First-principles data

As substituting for Si at the (103)[010] symmetric tilt grain boundary in C11b WSi2, most stable site, one solute atom per 1.00 nm² by DFT (r2SCAN) -> smallest As-W spacing around the As solute 2.61 angstrom, smallest As-Si spacing around the As solute 2.69 angstrom, net atomic charge of the As solute (Bader) -0.58 e, Voronoi polyhedral volume of the As solute atom 14.1 Å^3